DFT results

* OsCs2Cl5Br(100) surface in I4mm, No. 107, 10.9 Å film: HSE12s E_vac − E_CBM 4.89 eV
* CdMgSSe(100) surface in Pmn2_1, No. 31, 10.4 Å film: r2SCAN+D3(BJ) E_vac − E_CBM 3.62 eV
* LiInI4O12, Sn substituting for I (site 2 of 2) in a sheet, 1 in 8: r2SCAN+D3(BJ)-ATM (remark: doubtful) E_vac − E_CBM 6.03 eV
* CuSr2O2Br(11-20) surface in R-3m, No. 166, 6.0 Å film: r2SCAN E_vac − E_CBM 1.46 eV
* Cu2Sr3O5(010) surface in Immm, No. 71, 5.9 Å film: r2SCAN E_vac − E_CBM 3.16 eV
* Zn3MgO4(100) surface in I4/mmm, No. 139, 6.4 Å film: PBEsol+D3(BJ) E_vac − E_CBM 3.41 eV
* Cd2MgSe3(10-10) surface in P-3m1, No. 164, 10.3 Å film: LDA E_vac − E_CBM 4.87 eV
* Hf2SSe3, neutral missing selenium atom (VSe) (site 2 of 3) in a sheet, 36-atom cell: HSE06 E_vac − E_CBM 4.62 eV
* scrutinyite (PbO2), (010) face, 8.9 Å film: HSE06 E_vac − E_CBM 7.14 eV
* Rb2TeO2F4, thin (110)-oriented layer, about 10 Å thick ({10-10} on the underlying hexagonal axes), with Cs for the outermost Rb: r2SCAN E_vac − E_CBM 1.48 eV
* SrGeF6 in Fm-3m, (110) surface, 14.9 Å film: HSE06 E_vac − E_CBM 2.52 eV
* ScRbCs2F6(110) surface in Fm-3m, No. 225, 6.6 Å film: HISS+SOC E_vac − E_CBM 1.15 eV
* Ag5F4Br in I4/m, (100) surface, 7.8 Å film: PBEsol (remark: doubtful: the cells may differ in a second way, such as a distortion that only some of them made, so their differences needn't come from the stated change) E_vac − E_CBM 5.05 eV
* SnBr2 in P-3m1, No. 164, nanosheet, 1 layer: r2SCAN+rVV10 E_vac − E_CBM 4.11 eV
* HfSeHBr, neutral Hf vacancy in a sheet, 36-atom cell: HSE06 (remark: doubtful) E_vac − E_CBM 5.51 eV
* NaSe(11-20) surface in P6_3/mmc, No. 194, 7.0 Å film: HSE06 E_vac − E_CBM 3.13 eV
* AuSr2Sb(110) surface in Fm-3m, No. 225, 8.2 Å film: HISS+SOC E_vac − E_CBM 3.00 eV
* Al2Ge2O7(010) surface in P2_1/c, No. 14, 4.8 Å film: r2SCAN E_vac − E_CBM 4.22 eV
* In5NP3As(010) surface in Cm, No. 8, 6.1 Å film: LDA E_vac − E_CBM 4.54 eV
* Mg4SeTe3(11-20) surface in R3m, No. 160, 8.9 Å film: HSE06 E_vac − E_CBM 3.07 eV
* MgCN2, thin (11-20)-oriented layer, about 8 Å thick, with Zn for the outermost Mg: EV93 E_vac − E_CBM 1.96 eV
* TiCl2 in Fmm2, No. 42, nanosheet, 4 layers: r2SCAN+D3(BJ) E_vac − E_CBM 3.42 eV
* ZnCd2MgSe4(11-20) surface in P3m1, No. 156, 6.3 Å film: PBEsol E_vac − E_CBM 3.85 eV
* wurtzite GaP(11-20) surface, 3.8 Å film: LDA E_vac − E_CBM 3.89 eV [expt.: GaP (zincblende, F-43m): electron affinity 3.8 eV (298 K)]
* α-cristobalite GeO2(101) surface, 4.1 Å film: SCAN+rVV10 E_vac − E_CBM 4.56 eV
* Rb2Cs2OAt2(100) surface in I4/mmm, No. 139, 5.7 Å film: r2SCAN+D4 E_vac − E_CBM 1.34 eV
* PbAt2 in P6_3mc, No. 186, nanosheet, 1 layer: HISS+SOC E_vac − E_CBM 4.42 eV
* KCdSbCl6 in P312, (11-20) surface, 13.7 Å film: optB86b-vdW E_vac − E_CBM 3.50 eV
* Zn2Cd2Se3Te(11-20) surface in R3m, No. 160, 8.4 Å film: r2SCAN E_vac − E_CBM 3.94 eV
* TlCaSCl in R3m, No. 160, nanosheet, 1 layer: r2SCAN+rVV10 (remark: doubtful) E_vac − E_CBM 4.02 eV
* CeCs2Cl6(111) surface in Fm-3m, No. 225, 6.1 Å film: HSE06 E_vac − E_CBM 4.41 eV
* Mo3S5Te, neutral missing sulfur atom (VS) (site 4 of 5) in a sheet, 27-atom cell: MS0 (remark: doubtful) E_vac − E_CBM 4.18 eV